Crystal	Symmetry	Method	Volume [Å³/atom]
orthorhombic Ba2PdSr	Immm, no. 71	DFT (r2SCAN)	48.9
LuInSc2Tl4Se8	C2/m	DFT (r2SCAN)	27.0
tetragonal AgCuGa2Se4	I-4, no. 82	TM	22.9
tetragonal AgN2Ta	I-42d, no. 122	PET-OMAD-S (machine-learned potential)	14.4
tetragonal ordered LaP0.2Sb0.8	I4/mmm, no. 139	r2SCAN+D4	33.6
tetragonal ordered Ta0.5Nb0.5Zn	P4mm, no. 99	HSE03	17.0
orthorhombic As2CaMg4P2Sr	Cmmm, no. 65	TPSS	23.1
Ga3AlAs3Sb	Cm	DFT (r2SCAN)	24.3